Computed values

one Zr atom on free-standing graphene with a four-atom hole (one C and its three neighbours) by rev-vdW-DF2 on r²SCAN+rVV10 geometries (remark: not checked against measurements; leaving the opening costs more) -> barrier to pass through the sheet from where it lands 0.25 eV
homogeneous gas reaction in which CoCl2 and BH3 swap ligands to yield CoHCl and BH2Cl by PW6B95-D3(BJ)//ωB97X-D3(BJ) (remark: not checked against measurements) -> reaction enthalpy at 298 K 55.6 kJ/mol
Cr–Tl pair (neutral atoms, isolated), lowest electronic state found, relative to the separate atoms by scalar-relativistic Hartree-Fock (remark: not checked against measurements) -> interaction energy (0.7 Å apart) 775.9 eV, interaction energy (0.8 Å apart) 460.5 eV, interaction energy (0.9 Å apart) 287.6 eV
H loss from adsorbed NH3 to give NH2* and H* on Rh(111) after preadsorption of 1.3 C5H5 per nm², 1.57 nm² cell by RPBE//rev-vdW-DF2 (remark: the clean surface's cell may differ in width) -> energy of the transition state less that on the clean surface, both relative to the gas 0.08 eV
the gas-phase ion-pair formation e⁻ + Si(vinyl)Cl → Si(vinyl)⁺ + Cl⁻ + e⁻ by PBE0-D3(BJ)//ωB97X-D3(BJ) (remark: not checked against measurements) -> thermochemical threshold energy at 0 K 7.80 eV
face-centered cubic iridium, vacancy-assisted diffusion of substitutional Sn on Ir sites, path: the lowest for long-range travel by r2SCAN -> migration barrier 2.93 eV
aqueous cleavage of the Si-O bond of Si(OCH3)2(CH2OC(O)(C(CH3)(=CH2)))-OCH3 by OH⁻, 3 further explicit waters, etchant at 1 mol/L, associative path by LC-ωPBE-D3(BJ)/SMD//B3LYP-D4 (remark: this method missed its lab check; the change with temperature is unreliable) -> log10 of the Eyring rate per bond in s⁻¹ (80 °C, 1 mol/L of etchant) 1.9
α-cristobalite SiO2(101) with 4.9 single silanols per nm², band of the O-H stretch of OH bonded to Si (the lower in wavenumber of 2 such; one mode per cell) at the reacting site after the step O-H* + SiH2I2 → O-SiH2I* + HI, 1.6 nm² cell by rev-vdW-DF2 (remark: such values missed their lab check in r2SCAN+rVV10; the product may have lower forms) -> harmonic wavenumber 3542 cm-1
Zr-alloyed SrTiO3 perovskite with 2 Zr on the Ti sublattice per 8 formula units, one quasi-random cell, stress-free, space group Cmc21, pseudocubic axes a ≤ b ≤ c by LDA (remark: not checked against measurements; the cell is polar, so this may be a frozen ferroelectric's response; its symmetry isn't settled; omits the quantum motion that keeps real SrTiO3 non-polar; includes local shifts around the defects) -> ionic polarization from formal charges 12.0 μC/cm²
rutile TiO2 with 2 Al for Ti and 1 O vacancy in 8 formula units, lowest arrangement found, (110) film at -2% biaxial strain, space group Cm by LDA (remark: not checked against measurements) -> strain energy relative to the stress-free cell 40.6 meV per formula unit, mean in-plane stress (positive if tensile) -11.2 GPa
single O atom inserted into amorphous Al60Ti40, in one cell, at the most stable site, with nearby atoms Ti 1.95, Ti 1.95, Ti 1.98, Ti 2.16, Ti 2.19 Å away by r2SCAN (remark: a learned potential made the glass) -> vibrational frequency of O in the fixed host (lowest of three modes) 332 cm⁻¹, vibrational frequency of O in the fixed host (middle of three modes) 466 cm⁻¹, vibrational frequency of O in the fixed host (highest of three modes) 570 cm⁻¹
MoO2I2* + H* → MoO2I* + HI* over Mo(110) at an H precoverage of 10.7 per nm², 1.12 nm² cell by r²SCAN+rVV10//rev-vdW-DF2 (remark: the same calculation in rev-vdW-DF2 missed its lab check on clean surfaces' barriers; it may split as it lands; only an estimate, as no saddle converged) -> activation barrier from the separately adsorbed reactants 2.61 eV
bare RuAl(110) surface, surface Ru atom (bonded to 6 Al and 4 Ru, and to F of the adsorbate; level with the adsorbate-free surface's top heavy atom) beside reacted XeF2 (split into Xe (on Ru), F (on Al) and F (on Al and Ru)), coverage 1.00 per nm² by RPBE ΔSCF on r²SCAN+rVV10 geometries (remark: its lab check passed, but had no case like this; its calibration, in a metal, may not carry over; other products may be lower) -> core-level Ru 3d5/2 binding energy (from the Fermi level, calibrated to one measured line) 278.56 eV
gallium dangling bond back-bonded to three nitrogen atoms near the interface of SiO2 on polar Al0.25Ga0.75N faces, 0.6 Å into the Al0.25Ga0.75N from interface 1, the metal face, (0001), of Al0.25Ga0.75N against SiO2, total charge 0, reaction: Ga• + HCl → Ga-Cl + H by LC-ωPBE (remark: one path at one site in one model; the released atom ends up bonded, not free; an end point may not be fully relaxed; may include a change elsewhere in the stack; the path dips below its start; not checked against measurements) -> energy of the initial state relative to the neutral dangling bond alone and HCl in the gas 0.57 eV
T-phase (P4mm) BaTiO3 (001) layer between two grounded V (001) contacts, 16 cation planes thick, ending in TiO2 below and BaO above, bcc V strained to fit the film, abrupt single-domain model, polarized away from the top interface, reached by spontaneous reversal from the opposite polarity by LDA on r²SCAN+rVV10 geometries (remark: not checked against measurements; the electrode is strained by up to 5.9%; carriers spilled into the film in r2SCAN+rVV10, so barriers and fields reflect a pinned band edge, not the interface) -> out-of-plane electric field in the film (negative if it opposes the polarization) 1.4 MV/cm
platinum-electrode MIM stack, Pt(111)/a-ZrO2/Pt(111) by r2SCAN (remark: one small model of the interface) -> number of Bader electrons gained by the electrode per interface area 0.68 per nm²
AlN(10-10) passivated with one NH2 group per top-layer Al and one H atom per top-layer N, reaction N-AlMe(OiPr)* + NH2 → N-AlMe(OCMe2)* + NH3 (hydrogen abstraction by a radical; following N-H* + AlMe2(OiPr) → N-AlMe(OiPr)* + CH4; the grafted Al is bonded to one N and one NH2 of the surface), 0.93 nm² cell by r²SCAN+rVV10 -> change in the cell's outward dipole (after the step, with any gaseous product gone, from the surface before the step) -0.08 e Å
amorphous In-Ga oxide (In:Ga = 1:1), In atom (bonded to 7 O at 2.12 to 2.40 Å), defect-free, quenched sample 4 by HSE06 on r²SCAN geometries (remark: such values missed their lab check, which had only other elements; a learned potential made the glass) -> quadrupole coupling C_Q of ¹¹⁵In -197 MHz
wurtzite gallium mononitride (P63mc), Co_i, charge +1, spin 1, about C3v symmetry, nucleus: Ga with 4 N at 1.86 to 2.06 Å and 1 Co at 2.26 Å, 2.26 Å from the atom with the most spin, mean of 3 alike by HSE06 -> quadrupole coupling eQVzz/h of ⁶⁹Ga -47.4 MHz, field-gradient asymmetry η 0.25, net spin on the atom (in its Voronoi cell) -0.006 electrons, net s spin on the atom (in its PAW sphere) -0.003 electrons, net p spin on the atom (in its PAW sphere) -0.003 electrons, net d spin on the atom (in its PAW sphere) -0.001 electrons
adsorbed Al(Me-amd)Cl2 on NiAl(110) with Al/Ni termination, Me-amd: N,N'-dimethylacetamidinate by rev-vdW-DF2 (remark: this method missed its lab check on binding energies) -> harmonic free energy of adsorption at 10 Pa (200 °C) 0.01 eV, harmonic free energy of adsorption at 10 Pa (300 °C) 0.32 eV, harmonic free energy of adsorption at 10 Pa (400 °C) 0.63 eV
gas-phase protolysis Ru(EtCp)(dmpd) + HI → Ru(EtCp)I + Hdmpd, Hdmpd: 2,4-dimethyl-1,3-pentadiene, dmpd: 2,4-dimethylpentadienyl by ωB97M-V//ωB97X-D3(BJ) (remark: this method missed its lab check on activation energies; a far lower saddle may exist) -> transition-state enthalpy at 298 K (relative to the separated reactants, singlet path, step 1 of 2) -0.3 kJ/mol
clean Cu(111), C atom (in CO; bonded to O, and to Cu of the surface) of reacted Cr(CO)6 (split into C5CrO5 (on Cu) and CO (on Cu)), coverage 1.14 per nm² by RPBE ΔSCF on r²SCAN+rVV10 geometries (remark: not checked against measurements; other products may be lower) -> core-level C 1s binding-energy shift (relative to C bonded to O and Cr in gaseous Cr(CO)6, after adding the adsorbate-free surface's work function) -2.64 eV
β-Si3N4(0001) with 6.0 NH2 and 6.0 NH per nm², N atom (in C4H15HfN4; bonded to 2 C and Hf; one of 2 alike) of the adsorbed product of the step N-Hf(NMe2)3* + N2H4 → N-Hf(NMe2)2(NHNH2)* + HNMe2 (earlier: Hf(NMe2)4 binds at N-H and loses NMe2 as HNMe2), coverage 0.67 per nm² by PBEsol ΔSCF on r²SCAN+rVV10 geometries (remark: not checked against measurements; the product may have lower forms) -> core-level N 1s binding-energy shift (relative to N bonded to 2 C and Hf in gaseous Hf(NMe2)4) -1.70 eV
4H-SiC(0001), with one OH on each top Si atom, C atom (in C5H9N2, which has no bond to the surface; bonded to H and 2 N) of reacted 1,3-dimethylimidazol-2-ylidene (turned into C5H9N2 (with H from the slab, with no bond to the surface)), coverage 1.02 per nm² by r²SCAN+rVV10 (remark: an idealized termination; other products may be lower) -> bond length C-H 1.12 Å, bond length C-N 1.34 Å, height above the adsorbate-free surface's top heavy atom 2.3 Å
decomposition of adsorbed SiIN(CH3)2 to adsorbed SiN(CH3)2 and adsorbed I on the silicon-terminated (10-11) face of hexagonal MoSi2 by RPBE//rev-vdW-DF2 (remark: the saddle has no imaginary mode on a rigid slab) -> activation barrier from the adsorbed reactant 0.32 eV
He–Os pair (neutral atoms, isolated), lowest electronic state found, relative to the separate atoms by scalar-relativistic ωB97M-V (remark: not checked against measurements; lacks spin-orbit coupling, which matters here) -> interaction energy (1.2 Å apart) 6.410 eV, interaction energy (1.3 Å apart) 3.955 eV, interaction energy (1.4 Å apart) 2.594 eV, interaction energy (1.5 Å apart) 1.883 eV, interaction energy (1.6 Å apart) 1.544 eV, interaction energy (1.8 Å apart) 1.116 eV
the gas-phase dissociation iPrCp → C8H10 (SMILES CC(C)C1=CC=C[C]1) + H, parent molecule: isopropylcyclopentadienyl radical by ωB97M-V//ωB97X-D3(BJ) (remark: not checked against measurements) -> bond dissociation energy at 0 K 4.88 eV
gaseous NbCl5 in the saturated vapor over solid Nb2Cl10, molecular crystal, space group C2/m, 3 formula units per primitive cell by r²SCAN-D4//rev-vdW-DF2 (remark: the same calculation in rev-vdW-DF2 missed its lab check on differences between like compounds; melting and decomposition are ignored) -> mole fraction (at the temperature where the vapor pressure is 1 Torr) 1
HexSH adsorbed on hydroxylated anatase TiO2(001), with 4.7 terminal OH per nm², coverage 0.78 per nm², intact by HSE06-D3//r²SCAN+rVV10 (remark: not checked against measurements; the real surface's reconstruction is left out) -> adsorption energy (negative if bound) -1.11 eV
H3PO4-assisted hydrolysis of the Si–N bond of Si(OH)-NH at a corner of the Si4(NH)6 cage (silicon nitride cluster model, other corners H-terminated) in aqueous solution, 3 further explicit waters, etchant at 1 mol/L, associative path by ωB97M-V/SMD//B3LYP-D4 (remark: this method missed its lab check) -> Gibbs energy of the reactant complex relative to the separated reactants (25 °C) -11.5 kJ/mol, Gibbs energy of the first transition state relative to the separated reactants (Si-O forms, 25 °C) 11.6 kJ/mol, Gibbs energy of the first intermediate relative to the separated reactants (adduct, 25 °C) -30.6 kJ/mol, Gibbs energy of the second transition state relative to the separated reactants (H transfer, 25 °C) -11.0 kJ/mol, Gibbs energy of the second intermediate relative to the separated reactants (adduct, 25 °C) -41.0 kJ/mol, Gibbs energy of the third transition state relative to the separated reactants (Si-O forms, 25 °C) 11.2 kJ/mol
Ne–La pair (neutral atoms, isolated), lowest electronic state found, relative to the separate atoms by scalar-relativistic Hartree-Fock (remark: not checked against measurements) -> interaction energy (1.8 Å apart) 5.189 eV, interaction energy (2 Å apart) 2.613 eV, interaction energy (2.2 Å apart) 1.340 eV, interaction energy (2.4 Å apart) 0.709 eV, interaction energy (2.6 Å apart) 0.412 eV, interaction energy (2.8 Å apart) 0.263 eV
ferroelectric orthorhombic (Pca2_1) Hf0.5Zr0.5O2(001) sandwiched between IrAl(110) electrodes under short-circuit conditions, 8 cation planes thick, ordered alloy, CsCl-type IrAl strained to fit the film, abrupt single-domain model, polarization counted from cubic fluorite, polarized from bottom to top, with one O vacancy in the outermost layer at the top interface, one per 79 Å², neutral cell, planes counted from the interface that the polarization points away from by r²SCAN+rVV10 (remark: not checked against measurements) -> out-of-plane polar cation-anion offset in cation plane 2 0.27 Å, out-of-plane polar cation-anion offset in cation plane 3 0.29 Å, out-of-plane polar cation-anion offset in cation plane 4 0.29 Å, out-of-plane polar cation-anion offset in cation plane 5 0.30 Å, out-of-plane polar cation-anion offset in cation plane 6 0.30 Å, out-of-plane polar cation-anion offset in cation plane 7 0.31 Å